rhombohedral Cu₃GeS₃Cl (R3m), element: Cu, temperature: 600, vacancies: 0
functional: PET-MAD, by classical dynamics
remark: an upper limit
log10 D*(Cu) at 600 K (value or upper limit, perfect crystal, universal-potential MD): -8.07 cm²/s
log ionic conductivity log₁₀ σ_Cu at 600 K, or its upper bound, from universal-potential MD simulations of the ideal crystal: -3.30 S/cm